Computed values

We ran r2SCAN+D3(BJ) on ordered Ta0.5Nb0.5S2 in P2/m and found that its volume is 19.8 Å3/atom.